Simulation summary

Calculations on the band of the Al-O stretch of OH bonded to Al (one mode per cell) at the reacting site after the step Al-O-H* + HfCl4 → Al-O-HfCl3* + HCl (earlier: AlMe3 monomer binds at O-H and loses Me as CH4, then H2O replaces the grafted group's Me with OH, releasing CH4 (twice)) on (101)-oriented alpha-cristobalite SiO2 with 4.9 Q3 Si-OH surface sites per nm² (computational cell 1.6 nm² in area) with DFT (PBEsol) (remark: not checked against measurements; the product may have lower forms; less sure, as it couples to atoms that were held) yield an out-of-plane IR intensity per cell of 8.5 km/mol.